Simulation summary

At the SOGGA level, Mg2Cd2SeTe3 (Amm2) shows an onset of strong absorption (10 per μm) of 2.560 eV, a reflectance at 589 nm of 25.55 %, a refractive index at 589 nm of 3.032, an extinction coefficient at 589 nm of 0.185, a refractive index at 193 nm of 1.546 and an extinction coefficient at 193 nm of 2.360. According to r2SCAN, WMgCd2O6 (P2_1/c) has an onset of strong absorption (10 per μm) of 3.448 eV, a reflectance at 589 nm of 17.91 %, a refractive index at 589 nm of 2.468, an extinction coefficient at 589 nm of 0.000, a refractive index at 193 nm of 1.606 and an extinction coefficient at 193 nm of 0.759.